Crystal  Symmetry  System  Functional  Remark  Result
SrY2S3  No. 164  initial structure: P-3m1, variant 1  r2SCAN meta-GGA  -  volume 22.8 Å³ per atom
NbMo4PtAl2  No. 6  -  r2SCAN meta-GGA  -  density of states within about 0.2 eV of the Fermi level 0.594 states/eV per atom
Zr5Au3  No. 123  -  DFT-LDA  doubtful: it includes the strain energy of another functional's geometry  formation energy -0.46 eV per atom
Pu2Rh2In  No. 127  uniaxial [100] strain of +2.4%  DFT (PBEsol)  -  volume 20.3 Å³ per atom